Simulation summary

Calculations on substitutional Pd on the As site in monoclinic As2Se3 (site 4e (3 × Se, mean bond length 2.42 Å)) with r2SCAN+rVV10 yield a nearest-neighbour Pd–Se distance, charge state +1 of 2.46 Å, a displacement of Pd from the lattice site in charge state +1 of 0.54 Å, a nearest-neighbour Pd–Se distance, charge state 0 of 2.48 Å, a displacement of Pd from the lattice site in charge state 0 of 0.46 Å, a nearest-neighbour Pd–Se distance, charge state -3 of 2.41 Å and a displacement of Pd from the lattice site in charge state -3 of 1.25 Å.